Computed values

When Ag5Co3F12 (#189) is calculated with r²SCAN+U, the volume per atom is 13.3 Å^3/atom.
When La2TiAu3Ge4 (#115) is calculated with r²SCAN, the volume per atom is 21.0 Å^3/atom.
We ran r²SCAN+rVV10 on Cs3AtO4 (Imm2) and found that its volume per atom is 25.2 Å^3/atom.
We ran r²SCAN on CaMnOSe (#29) and found that its volume per atom is 19.7 Å^3/atom.